Mn substituting for Mo at the coincidence interface of tetragonal MoSi₂(110) with Ti-terminated TiN(111), area per solute 0.71 nm², supercell with 4:9 surface cells, rotation angle 0.1°, in-plane strains in TiN of 0.9% and 0.6% by PBEsol (remark: the same calculation in r2SCAN missed its lab check; an idealized interface, with no sites tried inside the TiN; the conductor would break within itself first) → Rice-Wang change in the work of separation per solute atom (negative if embrittling) (solute on the TiN fracture surface) 2.49 eV
Ti₅Si₃ (#193), random distribution of silicon vacancies, defect site fraction 6.2/100 overall, 17% on Si sites, spin-polarized with FM initial guess by PBEsol (remark: relaxed without spin) → shortest distance from Si to the nearest Si 2.77 Å, shortest distance from Si to the nearest Ti 2.47 Å, shortest distance from Ti to the nearest Ti 2.40 Å
amorphous InGaZnO_x (In/Ga/Zn molar ratio 1/2/1), Ga atom (neighbours O at 1.84, 1.85 and 1.87 Å; nearest metal Zn at 2.69 Å; 1.87 Å from the defect) with the most spin in its sphere at an O vacancy holding one H (charge 0; as H on metal; the missing O was bonded to 2 Ga and 1 Zn; nearest metals Zn at 1.7 Å, Ga at 1.9 Å, Ga at 1.9 Å, Ga at 3.1 Å and Zn at 3.3 Å) by r2SCAN (remark: a learned potential made the glass; it may ionize in a larger cell; this form is never the stable one in HSE06) → net s spin on the atom (in its PAW sphere) 0.106 electrons, net p spin on the atom (in its PAW sphere) 0.089 electrons, net d spin on the atom (in its PAW sphere) 0.007 electrons
aqueous conversion of [Ge(C7H5O3)(OH)3(H2O)] (trigonal bipyramidal, singlet, ligand bound by 1 carboxyl O, protonated at phenolic O) to [Ge(C7H4O3)(OH)2(H2O)] (trigonal bipyramidal, singlet, ligand bound by 1 carboxyl O and 1 phenolic O), balanced by liquid water; ligand, in any protonation state: salicylate by r2SCAN-D4/SMD//B3LYP-D4 with no outer waters (remark: not checked against measurements) → standard Gibbs energy change at 25 °C 2.8 kJ/mol
amorphous In-Ga-Zn oxide (In:Ga:Zn = 1:3:2), O atom (bonded to 3 Ga and 1 Zn; 2.67 Å from the defect) at an O vacancy with one H 3.9 Å away (charge -1; as H on metal; the missing O was bonded to 1 Ga and 3 Zn; the metals nearest to the vacant site are Ga at 1.6 Å, Zn at 1.6 Å, Ga at 2.0 Å, Ga at 3.2 Å and Ga at 3.3 Å) by r2SCAN (remark: such values missed their lab check; a learned potential made the glass; it may ionize in a larger cell; metals trap two of the electrons, and in HSE06 such forms are almost never as stable as charge +1) → quadrupole coupling C_Q of ¹⁷O -2.26 MHz, field-gradient asymmetry η 0.53
theta-Al₂O₃, Al vacancy, Al sublattice position coordinated by 4 O atoms, mean separation 1.77 Å, total spin magnetization 2 μB (charge state -1), 1 μB (charge state -2), metastable state of the -2 defect by HISS (remark: such values missed their lab check) → vertical emission energy if radiative (electron capture at charge -1) 3.12 eV, vertical photoionization energy (electron release from charge -2) 6.32 eV, vertical emission energy if radiative (hole capture at charge -2) 1.52 eV, vertical photoionization energy (hole release from charge -1) 4.72 eV
reaction HfHCp(NH)Cl* → HfH(NH)Cl* + (Cp)* on Hf/N-terminated HfN(100) by optB88-vdW//rev-vdW-DF2 (remark: this method puts whole depositions too far uphill) → reaction energy (each species adsorbed separately) 0.40 eV
aqueous oxidation of the Si-Sb bond of SiH2(OH)-SbH2 (a cluster model of antimony-doped silicon) by H2O2 with NH3, nonconcerted oxidation, 3 additional explicit H₂O, 1 M preformed etchant complex by PBE0-D3(BJ)/SMD//B3LYP-D4 (remark: this method missed its lab check) → Gibbs energy barrier at 25 °C (largest rise from the reactants or any minimum reached first) 52.3 kJ/mol, log10 of the Eyring rate per bond in s⁻¹ (25 °C, 1 mol/L of preassociated etchant) 3.6
bixbyite La₂O₃, P atom occupying a La lattice site, at the 8a Wyckoff position with 6 O nearest neighbours, average distance 2.45 Å by HSE06 → distance from the P atom to its nearest neighbour, O (charge +2) 1.53 Å, displacement of the P atom from the lattice site (charge +2) 0.83 Å, distance from the P atom to its nearest neighbour, O (charge 0) 1.64 Å, displacement of the P atom from the lattice site (charge 0) 0.75 Å
Ta (#229), Ar interstitial defect, Ar partial pressure 1 bar, compound phases not considered by PBEsol on rescaled r2SCAN geometries (remark: not checked against measurements) → log10 of the solubility in Ar atoms per host atom (100 °C) -121.2, log10 of the solubility in Ar atoms per host atom (400 °C) -70.1, log10 of the solubility in Ar atoms per host atom (800 °C) -46.4
GaAs(100)-(2×2), ending in As dimers with one H each, Si atom (in C5H16NSi, which has no bond to the surface; bonded to 3 C and N) of reacted SiMe3(NMe2) (turned into C5H16NSi (with H from the slab, with no bond to the surface)), coverage 0.78 per nm² by HSE06 ΔSCF on r2SCAN+rVV10 geometries (remark: its lab check passed, but had no case like this; other products may be lower) → core-level Si 2p3/2 binding energy (from the vacuum level of the adsorbate-free surface, calibrated to one measured line) 107.14 eV
gas-phase dissociative electron attachment e⁻ + Cr(C2Me2)(CO)4 → Cr(CO)4⁻ + MeC≡CMe, C2Me2: 2-butyne by ωB97M-V//ωB97X-D3(BJ) (remark: not checked against measurements) → thermochemical threshold energy at 0 K 0.42 eV